Q: What does DFT-LDA give for Pd2As (Cmc21)?
A: The density of states within about 0.4 eV of the Fermi level is 0.391 states/eV per atom.

Q: What does HSE06 hybrid DFT give for Co2Pt2Ni3Al7 (P4/mmm) (same cell size and shape as Ir2Pt2Ni3Al7)?
A: The density of states within about 0.4 eV of the Fermi level is 0.297 states/eV per atom.

Q: What does DFT (PBEsol) give for Co4AsP3Se4 (Cm)?
A: The density of states within about 0.4 eV of the Fermi level is 0.184 states/eV per atom.

Task: estimate the PBEsol+SOC result for U4ReOsAl6 (P-3m1) (uniaxially strained by +4.5% along [0001]).
Answer: density of states within about 0.4 eV of the Fermi level 1.721 states/eV per atom, largest spin moment on one atom 1.610 μB and largest orbital moment on one atom, in size 1.002 μB